First-principles data

Q: What does GGA-PBEsol give for MnFe11Pt2Pd2 (Amm2) (-2.4% biaxial strain in the (100) plane)?
A: The density of states within about 0.4 eV of the Fermi level is 1.101 states/eV per atom, the spin polarisation near the Fermi level is -31.08 %, the largest spin moment on one atom is 3.135 μB, the energy relative to the unstrained cell is 10.57 meV/atom and the mean in-plane stress, positive in tension is -5.894 GPa.

Task: estimate the r²SCAN+D3(BJ) result for C12H8N2Te4 (P-1) (+2% biaxial strain in the (001) plane, other dimensions held).
Answer: density of states within about 0.4 eV of the Fermi level 0.089 states/eV per atom, energy relative to the unstrained cell 1.093 meV/atom and mean in-plane stress, positive in tension 0.686 GPa

Task: estimate the GGA-PBEsol result for LaCu4Sn2 (I4/mcm).
Answer: density of states within about 0.4 eV of the Fermi level 0.291 states/eV per atom, shear modulus (Hill average) 40.56 GPa, Young's modulus (Hill average) 107.7 GPa, elastic constant C11 165.9 GPa, elastic constant C12 69.86 GPa and elastic constant C13 59.14 GPa

Task: estimate the GGA-PBEsol result for MgLaYAl (P-43m).
Answer: density of states within about 0.4 eV of the Fermi level 0.780 states/eV per atom, shear modulus (Hill average) 27.99 GPa, Young's modulus (Hill average) 70.34 GPa, highest zone-centre vibration of the computed cell 241.8 cm⁻¹, energy relative to the F-43m order 17.16 meV/atom and Poisson's ratio (Hill average) 0.257

Task: estimate the r2SCAN meta-GGA result for Co4CuSe8 (F-43m) ((111) biaxial strain, ε = -0.5%).
Answer: density of states within about 0.4 eV of the Fermi level 0.501 states/eV per atom, energy relative to the unstrained cell 0.232 meV/atom and mean in-plane stress, positive in tension -0.434 GPa

Q: What does MS-B86bl give for PdAgCuS4 (Imma) (P = 6 GPa) (remark: doubtful: the average over energy may be far from the value at the Fermi level itself, and can even change the other way)?
A: The density of states within about 0.4 eV of the Fermi level is 0.400 states/eV per atom.

Q: What does GGA-PBEsol give for Hf4AlC3 (P63/mmc) (using the Hf4InC3 cell parameters)?
A: The density of states within about 0.4 eV of the Fermi level is 0.229 states/eV per atom.

Task: estimate the r²SCAN-L result for W6Si3C2N (P2) ((001) in-plane biaxial strain of +1%, no out-of-plane cell relaxation).
Answer: density of states within about 0.4 eV of the Fermi level 0.481 states/eV per atom

Task: estimate the vdW-DF3-opt1 result for Hf3TiBi2As2 (P-3m1) (ordered, space group P-3m1, 0% unlike pairs).
Answer: density of states within about 0.4 eV of the Fermi level 0.379 states/eV per atom

Task: estimate the rSCAN result for In2Al4N3P3 (P3m1) (using the In2Al4N3As3 cell parameters).
Answer: density of states within about 0.4 eV of the Fermi level 0.044 states/eV per atom

Q: What does DFT-LDA give for GePbC2 (P3m1) (P = 1 GPa)?
A: The density of states within about 0.4 eV of the Fermi level is 0.121 states/eV per atom.

Task: estimate the r2SCAN meta-GGA result for Cr3Ge5Se2Te6 (Cm).
Answer: density of states within about 0.4 eV of the Fermi level 0.278 states/eV per atom, spin polarisation near the Fermi level 92.52 % and largest spin moment on one atom 3.535 μB

Task: estimate the HSE12s result for Rh4Pt6NiRu (P-1).
Answer: density of states within about 0.4 eV of the Fermi level 0.508 states/eV per atom, spin polarisation near the Fermi level -39.37 % and largest spin moment on one atom 2.446 μB

Task: estimate the r2SCAN meta-GGA result for Ti3Ni4 (R-3) (at 9 GPa).
Answer: density of states within about 0.4 eV of the Fermi level 0.755 states/eV per atom

Task: estimate the GFN1-xTB (tight binding) result for 1T-TiSe2 (under a pressure of 4 GPa, starting symmetry P-3c1).
Answer: density of states within about 0.4 eV of the Fermi level 1.830 states/eV per atom

Q: What does HSE06 hybrid DFT give for Pd2CoNiSb8 (P-1)?
A: The density of states within about 0.4 eV of the Fermi level is 0.329 states/eV per atom.

Q: What does GGA-PBEsol give for GdCu2O4 (I41/a)?
A: The density of states within about 0.4 eV of the Fermi level is 0.399 states/eV per atom, the spin polarisation near the Fermi level is 21.37 %, the shear modulus (Hill average) is 54.86 GPa, the Young's modulus (Hill average) is 148.5 GPa, the elastic constant C11 is 221.7 GPa and the elastic constant C12 is 117.3 GPa.

Q: What does r²SCAN+rVV10 give for Zr2WTiTe8 (C2/m) ((100) biaxial strain, ε = -3%)?
A: The density of states within about 0.4 eV of the Fermi level is 0.509 states/eV per atom, the energy relative to the unstrained cell is 16.79 meV/atom and the mean in-plane stress, positive in tension is -3.199 GPa.

Q: What does HSE06 hybrid DFT give for Ga3Al3N4P2 (P3m1)?
A: The density of states within about 0.4 eV of the Fermi level is 0.024 states/eV per atom.

Task: estimate the TPSS result for Hf4GaS8 (F-43m).
Answer: density of states within about 0.4 eV of the Fermi level 0.397 states/eV per atom

Task: estimate the BEEF-vdW result for BaLuP2O8 (P-3m1) ((0001) biaxial strain, ε = +2%).
Answer: density of states within about 0.4 eV of the Fermi level 0.846 states/eV per atom, energy relative to the unstrained cell 5.322 meV/atom and mean in-plane stress, positive in tension 2.739 GPa

Q: What does HSE06 hybrid DFT give for Mg4Zr4NiPd7 (Cm)?
A: The density of states within about 0.4 eV of the Fermi level is 0.518 states/eV per atom.

Task: estimate the HSE06 hybrid DFT result for Ce2PdPt5Al4 (Cmmm) (remark: doubtful).
Answer: density of states within about 0.4 eV of the Fermi level 0.368 states/eV per atom

Q: What does vdW-DF-cx give for BiNb2Te3 (P-3m1) (using the BiSb2Te3 cell parameters) (remark: doubtful: a control may not isolate what it is meant to, or may not be quite as described)?
A: The density of states within about 0.4 eV of the Fermi level is 0.558 states/eV per atom.